Simulation summary

TASK predicts that C10H15N3O8 (space group P1) (remark: doubtful) has a mh* (harmonic average over directions) of 3.030 mₑ. r2SCAN+D3(BJ) gives C3H6N8 (space group P-1) (at 3 GPa) a longest C–neighbour distance in the first coordination sphere of 1.385 Å and a volumetric strain of -9.508 %. HSE predicts that intermetallic CoRuCu10 (space group Pm) (remark: doubtful) has a maximum local spin moment of 1.999 μ_B. Experiment gives TiC (NaCl type, Fm-3m) a formation enthalpy of -184.1 kJ/mol (298 K). RPA@r2SCAN predicts that zinc-blende TiC (space group F-43m) has a heat of formation of -0.2 eV per atom. r²SCAN predicts that C14 Cr2Ti (space group P63/mmc) has a density of electronic states g(E) within roughly 0.4 eV on either side of the Fermi level of 0.679 states/eV per atom. r²SCAN predicts that Ge7C (space group P-43m) (-1.6% (111) biaxial strain) has an average volume per atom of 19 A^3/atom. GGA-PBEsol predicts that intermetallic Ca2Pd3AgGa4 (space group P-4m2) (+0.5% (001) biaxial strain) (remark: doubtful) has a strain energy Es of 0.109 meV per atom. HSE predicts that intermetallic Ta5Co4Mo (space group P4/mmm) has a density of electronic states g(E) within roughly 0.2 eV on either side of the Fermi level of 0.735 states/eV per atom.